Calculations on the band of the symmetric C-H stretch of CH2 bonded to C and N (2 modes per cell) at the reacting site before the step O-H* + (O)2Hf(NEtMe)2* → (O)3Hf(NEtMe)* + HNEtMe (earlier: Hf(NEtMe)4 binds at O-H and loses NEtMe as HNEtMe, then the grafted group loses NEtMe as HNEtMe to another O-H) on SiO2 (amorphous, surface OH: 4.1 nm⁻²) (simulation cell of 1.5 nm²) with r²SCAN+rVV10 (remark: one small patch, and a learned potential made the glass) yield a bond length averaged over the stretching bonds of 1.101 angstrom and a Cartesian force constant of the bonded pair projected onto the bond axis of 27.5 eV/Å².
Calculations on the band of the antisymmetric N-H stretch of hydrogen-bonded NH2 bonded to Si (one mode per cell) at the reacting site after the step N-H* + RuCp2 → N-Ru(C5H5)* + CpH on β-Si3N4(0001) with 6.0 NH2 and 6.0 NH per nm² (1.5 nm² cell) with r²SCAN+rVV10 (remark: the product may have lower forms) yield a bond length averaged over the stretching bonds of 1.012 angstrom, a Cartesian force constant of the bonded pair projected onto the bond axis of 41.3 eV/Å² and a H-bond length, H to C or N of 2.19 angstrom.
With PBEsol, we obtain for the band of the Ge-H stretch of GeH bonded to three Ge (5 modes per cell) at the reacting site before the step Ge-H* + Hf(NMe2)4 → Ge-Hf(NMe2)3* + HNMe2 on Ge(111), with one H on each top Ge atom (1.2 nm² cell) a bond length averaged over the stretching bonds of 1.553 angstrom.
Calculations on the band of the antisymmetric N-C stretch of CH3 bonded to N (mixed with the rock of CH3 bonded to N; the lower in wavenumber of 2 such; 2 modes per cell) at the reacting site after the step Ta(NMe2)5 → Ta(NMe2)4* + NMe2* on bare (0001)-oriented Ru (simulation cell of 1.0 nm²) with PBEsol (remark: another conformer than in r2SCAN+rVV10; the product may have lower forms) yield a bond length averaged over the stretching bonds of 1.456 angstrom.
With r²SCAN+rVV10, we obtain for the band of the Si-O stretch of OH bonded to Si (mixed with the rock of CH3 bonded to Si; 2 modes per cell) at the reacting site after the step O-H* + SiMe3(NMe2) → O-SiMe3* + HNMe2 on fully OH-covered Si-face 4H-SiC(0001) surface (one OH on each surface Si) (simulation cell of 1.0 nm²) (remark: an idealized termination; the product may have lower forms) a bond length averaged over the stretching bonds of 1.650 angstrom, a Cartesian force constant of the bonded pair projected onto the bond axis of 24.0 eV/Å² and a participation of the named motion in the band of 55 %.
Calculations on the band of the antisymmetric Hf-O stretch of O bonded to three Hf and Mo (mixed with the symmetric Mo-F stretch of F bonded to Hf and Mo; the 2nd highest in wavenumber of 3 such; one mode per cell) at the reacting site after the step O-MoF5* + H2O → O-MoF4(OH)* + HF (earlier: MoF6 binds at O-H and loses F as HF) on hydroxylated monoclinic HfO2(-111), with 2.3 terminal OH and 2.3 bridging OH per nm² (1.3 nm² cell) with PBEsol (remark: other bonds also changed, which the equation doesn't show; the product may have lower forms) yield a bond length averaged over the stretching bonds of 2.260 angstrom.
Calculations on the band of the C-H stretch of CH bonded to two C and Co (the lower in wavenumber of 2 such; 2 modes per cell) at the reacting site after the step CoCp(CO)2 → Co(C5H5)(CO)* + CO* on bare (110)-oriented Mo (simulation cell of 1.1 nm²) with PBEsol (remark: the product may have lower forms) yield a bond length averaged over the stretching bonds of 1.100 angstrom.
With r²SCAN+rVV10, we obtain for the band of the Si-N stretch of NH2 bonded to Si (2 modes per cell) at the reacting site before the step N-H* + Hf(NEtMe)4 → N-Hf(NEtMe)3* + HNEtMe on NH2/H-terminated Si(100)-(2×1) (one of each per dimer, all NH2 on the same side of the dimer row) (simulation cell of 1.2 nm²) a bond length averaged over the stretching bonds of 1.743 angstrom and a Cartesian force constant of the bonded pair projected onto the bond axis of 19.9 eV/Å².
With PBEsol, we obtain for the band of the Al-O stretch of O bonded to two Al and Hf (one mode per cell) at the reacting site after the step HfCl4 → HfCl3* + Cl* on adsorbate-free (0001) surface of the α polymorph of Al2O3 (simulation cell of 1.4 nm²) (remark: other bonds also changed, which the equation doesn't show; the product may have lower forms) a bond length averaged over the stretching bonds of 1.788 angstrom.
Calculations on the band of the antisymmetric C-H stretch of CH2 bonded to C and N (2 modes per cell) at the reacting site before the step O-H* + O-SiH2(NEt2)* → (O)2SiH2* + HNEt2 (earlier: SiH2(NEt2)2 binds at O-H and loses NEt2 as HNEt2) on amorphous InGaZnO4 with 6.9 OH per nm² (1.2 nm² cell) with r²SCAN+rVV10 (remark: one small patch, and a learned potential made the glass) yield a bond length averaged over the stretching bonds of 1.096 angstrom and a Cartesian force constant of the bonded pair projected onto the bond axis of 28.9 eV/Å².
With rev-vdW-DF2, we obtain for the band of the antisymmetric Mo-O stretch of O bonded to Mo and Rh (one mode per cell) at the reacting site before the step MoO2Cl* → MoO2* + Cl* (earlier: MoO2Cl2 dissociates at its bond to Cl) on bare Rh(111) (1.0 nm² cell) a bond length averaged over the stretching bonds of 1.771 angstrom.